DFT results

formula	symmetry	system	method	remark	result
trigonal Mo₂SSe₂Te	P3m1, No. 156	+3% biaxial strain in (0001), no Poisson relaxation	rev-vdW-DF2	-	strain energy 22.89 meV per atom; mean in-plane stress (negative in compression) 5.639 GPa
Ti6C3S2	C2/m	-	DFT-LDA	-	calculated bandgap energy 0.00 eV
Na2CdSiSeS3	Cmc21	-	PET-OMat-S (machine-learned potential)	-	cell volume per atom 22.6 A^3/atom
tetragonal Mn₄NiTa₅	P4/mmm, No. 123	+3% biaxial strain in (001), no Poisson relaxation	PBEsol+DMFT	-	largest long-lived d-shell local moment in the paramagnetic state 0.222 Bohr magnetons; largest equal-time local magnetic moment of any d shell 1.793 Bohr magnetons; quasiparticle mass renormalization 1.285
Ga7AsSb6	I-4m2	-	DFT-LDA	doubtful: it includes the strain energy of another functional's geometry	formation energy from the elements -0.13 eV/atom
LaY5As6	C2/m	+2% biaxial strain in the (010) plane	DFT (r2SCAN)	-	unit-cell edge length a 7.359 Å; unit-cell parameter b 12.35 Å; c 7.359 Å; density ρ 5.440 g/cc; mean nearest-neighbour (NN) spacing 2.933 Å; shortest As–X distance (X in the first shell) 2.906 Å
Mn3N	P6322	-	PBEsol+SOC	-	net magnetic moment μ 0.64 Bohr magnetons per atom
rhombohedral C₂Si₅Sn₇	R3m, No. 160	-	DFT (PBEsol)	-	mean density of states in a window of roughly ±0.4 eV centred on E_F 0.210 states/eV per atom
cubic Cs₂H₆Si	Fm3̄m, No. 225	-	RPA@r2SCAN	-	formation energy from the elements -0.27 eV/atom
chalcopyrite AgAlS2	I-42d	+1.5% shear strain between [110] and [001]	PBEsol+D3(BJ)	-	CBM effective mass 0.21 m₀
Hg2MgZnSe4	Fmm2	-	PET-MAD-S 1.6 (machine-learned potential)	-	ΔE relative to the I4̄ configuration 3.299 meV per atom
CrIr7	Fm-3m	-	DFT (r2SCAN)	doubtful	Voigt-Reuss-Hill Poisson ratio ν_VRH 0.234; longitudinal wave velocity of the polycrystalline aggregate 5.574 km s⁻¹; v_t (polycrystal) 3.283 km s⁻¹; Θ_D (elastic) 448.9 K
hexagonal AsCHf₂	P6₃/mmc, No. 194	biaxially strained by -2% in the (0001) plane	SCAN	-	mean density of states in a window of roughly ±0.2 eV centred on E_F 0.518 states/eV per atom
CdSn5Te6	C2/m	-	MACE-MPA-0 (machine-learned potential)	-	bulk modulus 38 GPa
rhombohedral As₂K₄LiRb	R3̄m, No. 166	-	LAK	doubtful	m_h* (harmonic average over directions) 1.772 m₀
gamma′-AlPt₃	-	biaxially strained by -0.8% in the (110) plane	MEAM (force field)	-	cell volume per atom 14.4 A^3/atom